Simulation summary

Task: estimate the r²SCAN result for monoclinic OsPtAs₄ (space group P2₁/c, no. 14) (spin-restricted).
Answer: formation energy from the elements -0.33 eV/atom

Task: estimate the r²SCAN result for tetragonal K₂PtH₄ (space group P4₂/mnm, no. 136).
Answer: ρ 3.64 g/cm3, energy relative to the most stable decomposition products -37 meV/atom and atomization energy per atom 2.88 eV/atom

Q: What does r²SCAN give for tetragonal Fe(CN)₂ (space group P4₂/mnm, no. 136)?
A: The mean atomic volume is 11.7 Å³/atom.

Q: What does r2SCAN+rVV10 give for tetragonal Sr₂MgIrO₆ (space group I4/m, no. 87)?
A: The mean atomic volume is 12.1 Å³/atom.

Task: estimate the r2SCAN+rVV10 result for cubic NbCo₂Zn (space group Fm3̄m, no. 225).
Answer: formation energy from the elements -0.18 eV/atom

Task: estimate the PBE result for silicon.
Answer: formation energy from the elements 0.00 eV/atom

Q: What does r2SCAN+rVV10 give for orthorhombic BaFe₂AsTe₂ (space group Cmcm, no. 63)?
A: The mean atomic volume is 27.7 Å³/atom.

Task: estimate the r2SCAN+rVV10 result for monoclinic SrH₃BO₄ (space group Cc, no. 9).
Answer: ρ 3.51 g/cm3, energy relative to the most stable decomposition products 44 meV/atom and atomization energy per atom 5.01 eV/atom

Task: estimate the r²SCAN result for monoclinic LiBeN (space group P2₁/c, no. 14).
Answer: ρ 1.98 g/cm3 and atomization energy per atom 4.35 eV/atom

Q: What does r²SCAN give for trigonal FeBe₃ (space group P3m1, no. 156)?
A: The ρ is 4.05 g/cm3, the energy relative to the most stable decomposition products is 33 meV/atom, the atomization energy per atom is 4.16 eV/atom and the density of states at the Fermi level is 0.43 per eV per atom.

Q: What does HSE06 give for KHf2O3F3 (space group P-6)?
A: The calculated band gap Eg is 5.19 eV.

Task: estimate the r2SCAN+D4 result for rhombohedral P₂Cl₇ (space group R3, no. 146).
Answer: formation energy from the elements -0.81 eV/atom

Task: estimate the r²SCAN result for orthorhombic EuPtIn (space group Pnma, no. 62).
Answer: calculated band gap Eg 0.00 eV

Q: What does r2SCAN0 give for cubic TlBaScF₆ (space group F4̄3m, no. 216)?
A: The calculated band gap Eg is 8.05 eV.

Task: estimate the r²SCAN result for trigonal La₂UO₆ (space group P3̄m1, no. 164).
Answer: total magnetic moment per atom 0.00 Bohr magnetons per atom

Task: estimate the constrained RPA (on r2SCAN's bands without spin) result for monoclinic Rb₃Mn₂F₉ (space group C2, no. 5) (bands: r2scan).
Answer: on-site Coulomb repulsion U in the frontier d bands from constrained RPA 6.1 eV, cRPA Hund's coupling J for the frontier d bands 0.43 eV, U_cRPA/W for the frontier d states 2.61 and ratio (cost of electron transfer between two ions)/(orbital broadening by hopping) 12.76